First-principles data

L1₁-ordered PtCu, (11-20) facet, t_film = 5.5 Å by PBE => E_surf 1.85 J m⁻²
Ga3PAs2 (space group Imm2), (100) surface, 4.0 Å film by PBE => E_surf 0.47 J m⁻²
ordered NiGe0.5Si0.5 (space group P21/m, #11), (010) facet, t_film = 6.7 Å by LDA => E_surf 2.04 J m⁻²
GaB2As3 (space group Cmc21), (110) surface, 16.1 Å film by PBEsol => E_surf 0.94 J m⁻²
θ-CuGa2, (001) facet, t_film = 11.5 Å by PBEsol => E_surf 1.06 J m⁻²
hcp Fe (space group P63/mmc, #194), (0001) facet, t_film = 7.7 Å by PBE (remark: doubtful) => E_surf 2.91 J m⁻²; vs experimental value: Fe (δ, Im-3m): mean surface energy 1.91 J/m² (at melting point, in argon, zero creep)
HfSnO4 (space group P21/m, #11), (001) facet, t_film = 13.6 Å by PBEsol (remark: doubtful: it includes the strain energy of another functional's geometry) => E_surf 1.33 J m⁻²
Ta6Mo (space group C2/m, #12), (001) facet, t_film = 14.5 Å by PET-OMat-S (machine-learned potential) => E_surf 2.69 J m⁻²
InGa2N3 (space group Cmc21, #36), (100) facet, t_film = 14.9 Å by PBEsol => E_surf 1.75 J m⁻²
TaPO5 (space group P4/nmm, #129), (100) facet, t_film = 9.7 Å by PET-MAD-S 1.6 (machine-learned potential) => E_surf 1.50 J m⁻²
LiBiO3 (space group R-3c, #167), (11-20) facet, t_film = 8.2 Å by PBE => E_surf 1.01 J m⁻²
Zr2NiZnAl2 (space group C2/m, #12), (010) facet, t_film = 7.6 Å by PBEsol => E_surf 1.94 J m⁻²
Ge3C (space group P63mc, #186), (10-10) facet, t_film = 12.5 Å by LDA (remark: doubtful: it includes the strain energy of another functional's geometry) => E_surf 0.54 J m⁻²
HfTiN2 (space group P4/mmm), (110) surface, 10.9 Å film by PBEsol => E_surf 1.53 J m⁻²
Y3C2Br (space group P-3m1, #164), (11-20) facet, t_film = 5.4 Å by LDA => E_surf 1.84 J m⁻²
PtSTe (space group P3m1, #156), (11-20) facet, t_film = 3.8 Å by LDA (remark: doubtful: it includes the strain energy of another functional's geometry) => E_surf 0.84 J m⁻²